Q: What does r2SCAN give for the point defect Ir_{Si} in ZrSiO4 (I41/amd, No. 141)?
A: The Q_Bader(Ir), q = +3 is 2.31 e, the Q_Bader(Ir), q = +2 is 2.14 e, the Q_Bader(Ir), q = +1 is 1.88 e, the Q_Bader(Ir), q = 0 is 1.65 e, the Q_Bader(Ir), q = -2 is 1.01 e and the Q_Bader(Ir), q = -4 is 0.29 e.

Q: What does r2SCAN give for Ir on Ti's site in Pb2ZrTiO6 (R3m)?
A: The Q_Bader(Ir), q = -5 is -0.02 e.